DFT results

orthorhombic MgSiN₂ in #33, O-on-N substitution (site 1 of 2), sublattice concentration 1/16; PBE (remark: doubtful: it includes the strain energy of another functional's geometry); substitutional energy 0.31 eV
PbSe, slab model of the (001) surface, about 9 Å thick, with magnesium in place of the outermost lead; PBEsol; avg. NN distance r_NN 2.837 angstrom; vertical distance between the top and bottom atoms 6.029 angstrom; minimum distance d_min from a substitution site to any atom in the rest of the slab 2.660 angstrom
Cd₂Zn₃S₄Te in #160; revPBE+D3 (remark: doubtful: it includes the strain energy of another functional's geometry); formation energy per atom -0.67 eV per atom
Mg2GeSiO6 in R3, In substituting for Si, 1 in 4; SevenNet-0 (machine-learned potential); substitutional energy 5.20 eV